Compound & Symmetry & System & Functional & Remark & Result \\
\hline
BaV2O5 & C2/m & - & DFT-PBEsol & - & electronic density of states near the Fermi level (within about 0.4 eV) 0.543 states/eV per atom; spin polarization near EF 49.26 %; maximum atom-resolved spin moment 0.961 Bohr magnetons \\
Hf₃Zr₂CrN₆ & P2/m, No. 10 & +2% uniaxial strain along [100] & DFT-PBEsol & doubtful & electronic density of states near the Fermi level (within about 0.4 eV) 0.343 states/eV per atom; maximum atom-resolved spin moment 2.075 Bohr magnetons; elastic strain energy -23.41 meV/atom \\
Ba₈Cu₃Au₃Zn₂ & P1, No. 1 & - & hybrid DFT (HSE06) & - & electronic density of states near the Fermi level (within about 0.4 eV) 0.630 states/eV per atom \\
PuAl₃ & Pm3̄m, No. 221 & - & DFT-PBEsol & - & electronic density of states near the Fermi level (within about 0.4 eV) 1.070 states/eV per atom; maximum atom-resolved spin moment 4.833 Bohr magnetons \\
Ta₂Sn₃Te₁₀ & P3̄m1, No. 164 & +3% biaxial strain in the (0001) plane, other dimensions held & BEEF-vdW & - & electronic density of states near the Fermi level (within about 0.4 eV) 0.592 states/eV per atom \\
NiSe & Cmcm, No. 63 & - & DFT (r2SCAN) & - & electronic density of states near the Fermi level (within about 0.4 eV) 0.669 states/eV per atom; G_Hill 23.06 GPa; Hill Young's modulus EH 65.19 GPa; Hill-averaged Poisson ratio 0.413; polycrystalline longitudinal sound velocity 4.552 km s⁻¹; speed of sound (shear waves, polycrystal) 1.752 km s⁻¹ \\
LaY3Ag4O4 & I4mm & - & AM05 & - & electronic density of states near the Fermi level (within about 0.4 eV) 0.240 states/eV per atom \\
Sr4Ir4Ga2SiGe & I4mm & - & DFT-PBEsol & - & electronic density of states near the Fermi level (within about 0.4 eV) 0.477 states/eV per atom \\